Calculated properties

PBEsol (partly with r²SCAN force constants) + T-matrix and Boltzmann transport run on monoclinic Ga2O3, Fe on the Ga site (Fe_Ga), neutral defect with 5 unpaired electrons on the octahedrally coordinated Ga site, at 1×10²⁰ cm⁻³, orientation-averaged (remark: the same calculation in r2SCAN missed its lab check; leaves out scattering by the defect's spin or reorientation; the change in the bonds probably reaches beyond the atoms calculated) finished: phonon thermal conductivity at 300 K with the defect's mass mismatch but unchanged force constants = 16.9 W/mK, κL (300 K, defect IFC perturbation only) = 16.7 W/mK
r²SCAN + T-matrix and Boltzmann transport run on InP, Ti on the In site (Ti_In), charge state +1, free-carrier scattering neglected (remark: this method missed its lab check on dopants that give free carriers; the defect's scattering is probably a little low) finished: lattice thermal conductivity κL (300 K, 1e17 defects/cm³) = 64.1 W/mK, lattice thermal conductivity at 300 K for a defect concentration of 1 × 10¹⁸ cm⁻³ = 62.9 W/mK, lattice thermal conductivity κl (300 K, 1e19 defects/cm³) = 53.7 W/mK, κL at 300 K with 1 × 10²⁰ defects/cm³ = 28.1 W/mK, κph (T = 300 K, n_def = 1 × 10²¹ cm⁻³) = 11.3 W/mK
r²SCAN + T-matrix and Boltzmann transport run on AlN, nitrogen monovacancy (V_N), direction-averaged, defect charge +1, carrier-phonon scattering not included (remark: this method missed its lab check on dopants that give free carriers; the defect's scattering is probably a little low; a lower structure may have been missed; this charge state may not be the stable one) finished: lattice thermal conductivity κL (300 K, 1e17 defects/cm³) = 344 W/mK, lattice thermal conductivity at 300 K for a defect concentration of 1 × 10¹⁸ cm⁻³ = 339 W/mK, lattice thermal conductivity κl (300 K, 1e19 defects/cm³) = 302 W/mK, κL at 300 K with 1 × 10²⁰ defects/cm³ = 184 W/mK, κph (T = 300 K, n_def = 1 × 10²¹ cm⁻³) = 72.8 W/mK
HSE06 (partly with r²SCAN force constants) + T-matrix and Boltzmann transport run on diamond-cubic Ge [Fd-3m], Ga on Ge's site, charge -1, no free-carrier scattering (remark: the same calculation in r2SCAN missed its lab check on dopants that give free carriers) finished: lattice thermal conductivity κL (300 K, 1e17 defects/cm³) = 66.5 W/mK, lattice thermal conductivity at 300 K for a defect concentration of 1 × 10¹⁸ cm⁻³ = 66.4 W/mK, lattice thermal conductivity κl (300 K, 1e19 defects/cm³) = 66.0 W/mK, κL at 300 K with 1 × 10²⁰ defects/cm³ = 62.1 W/mK, κph (T = 300 K, n_def = 1 × 10²¹ cm⁻³) = 46.2 W/mK
HSE06 (partly with r²SCAN force constants) + T-matrix and Boltzmann transport run on C [#227], substitutional Pd impurity (Pd_C), q = +1, S = 1/2, n_def = 1 × 10²⁰ cm⁻³, no scattering by free electrons or holes (remark: the same calculation in r2SCAN missed its lab check on dopants that give free carriers; leaves out scattering by the defect's spin or reorientation; rough, as its spin state depends on the k-points) finished: lattice thermal conductivity at 300 K with a boundary scattering length of 20 nm = 62.5 W/mK, lattice thermal conductivity at 300 K with a boundary scattering length of 100 nm = 163 W/mK, lattice thermal conductivity at 300 K with a boundary scattering length of 1000 nm = 286 W/mK
PBEsol (partly with r²SCAN force constants) + T-matrix and Boltzmann transport run on BN [F-43m], Ta on B's site, charge +2, no free-carrier scattering (remark: the same calculation in r2SCAN missed its lab check on dopants that give free carriers; the defect's scattering is probably a little low; from a small supercell, whose images affect the defect strongly) finished: lattice thermal conductivity κL (300 K, 1e17 defects/cm³) = 859 W/mK, lattice thermal conductivity at 300 K for a defect concentration of 1 × 10¹⁸ cm⁻³ = 823 W/mK, lattice thermal conductivity κl (300 K, 1e19 defects/cm³) = 630 W/mK, κL at 300 K with 1 × 10²⁰ defects/cm³ = 248 W/mK, κph (T = 300 K, n_def = 1 × 10²¹ cm⁻³) = 50.7 W/mK
PBEsol (partly with r²SCAN force constants) + T-matrix and Boltzmann transport run on AlAs, interstitial B (B_i), charge state +1, free-carrier scattering neglected (remark: the same calculation in r2SCAN missed its lab check on dopants that give free carriers; the defect's scattering is probably a little low; from a small supercell, whose images affect the defect strongly; rough, as a distortion around the defect is nearly unstable; rough, as it relaxed to another structure than r2SCAN's; that move may be an artifact of one k-point) finished: lattice thermal conductivity κL (300 K, 1e17 defects/cm³) = 69.8 W/mK, lattice thermal conductivity at 300 K for a defect concentration of 1 × 10¹⁸ cm⁻³ = 66.8 W/mK, lattice thermal conductivity κl (300 K, 1e19 defects/cm³) = 54.3 W/mK, κL at 300 K with 1 × 10²⁰ defects/cm³ = 26.6 W/mK, κph (T = 300 K, n_def = 1 × 10²¹ cm⁻³) = 8.97 W/mK
PBEsol (partly with r²SCAN force constants) + T-matrix and Boltzmann transport run on 4H-SiC, carbon monovacancy (V_C), 4H phase, 1×10²⁰ cm⁻³ defects on C h sites, charge state +2, without free-carrier scattering (remark: the same calculation in r2SCAN missed its lab check on dopants that give free carriers; the defect's scattering is probably a little low; from a small supercell, whose images affect the defect strongly; a lower structure may have been missed; this charge state may not be the stable one) finished: phonon thermal conductivity normal to the c-axis at 300 K = 177 W/mK, κL ∥ c at 300 K = 157 W/mK
r²SCAN + T-matrix and Boltzmann transport run on wurtzite GaN [P63mc], Br on N's site, charge +2, no free-carrier scattering, 1e20 defects/cm³, averaged over directions (remark: this method missed its lab check on dopants that give free carriers) finished: phonon thermal conductivity at 300 K with the defect's mass mismatch but unchanged force constants = 163 W/mK
HSE06 (partly with r²SCAN force constants) + T-matrix and Boltzmann transport run on c-BAs, interstitial Zn (Zn_i), charge state +2, free-carrier scattering neglected, defect concentration 1 × 10²⁰ cm⁻³ (remark: the same calculation in r2SCAN missed its lab check on dopants that give free carriers) finished: lattice thermal conductivity at 300 K with a boundary scattering length of 20 nm = 16.9 W/mK, lattice thermal conductivity at 300 K with a boundary scattering length of 100 nm = 39.0 W/mK, lattice thermal conductivity at 300 K with a boundary scattering length of 1000 nm = 71.9 W/mK
PBEsol (partly with r²SCAN force constants) + T-matrix and Boltzmann transport run on InAs, Ti on the In site (Ti_In), charge state +1, free-carrier scattering neglected, defect concentration 1 × 10²⁰ cm⁻³ (remark: the same calculation in r2SCAN missed its lab check on dopants that give free carriers; the defect's scattering is probably a little low; the host's gap nearly or wholly closes in this functional) finished: lattice thermal conductivity at 300 K with a boundary scattering length of 20 nm = 2.55 W/mK, lattice thermal conductivity at 300 K with a boundary scattering length of 100 nm = 4.76 W/mK, lattice thermal conductivity at 300 K with a boundary scattering length of 1000 nm = 8.34 W/mK
r²SCAN + T-matrix and Boltzmann transport run on ZnInGaO4 [R3m], Sb on Zn's site, ordered model, charge +3, no free-carrier scattering, 1e20 defects/cm³, averaged over directions (remark: this method missed its lab check on dopants that give free carriers; the defect's scattering is probably a little low; the real, disordered material conducts heat much less well) finished: lattice thermal conductivity at 300 K with a boundary scattering length of 20 nm = 4.55 W/mK, lattice thermal conductivity at 300 K with a boundary scattering length of 100 nm = 7.33 W/mK, lattice thermal conductivity at 300 K with a boundary scattering length of 1000 nm = 12.1 W/mK